ZrTa<sub>2</sub>ReOs<sub>2</sub> in Pmma was studied in r2SCAN, where its volumetric mass density equals 17.10 g/cm3, its energy above the convex hull of competing phases equals 31 meV atom⁻¹, its cohesive energy E<sub>c</sub> equals 8.04 eV/atom and its density of states at the Fermi energy equals 0.44 per eV per atom.

NbSI in F-43m was studied in HSE06, where its calculated band gap equals 1.10 eV.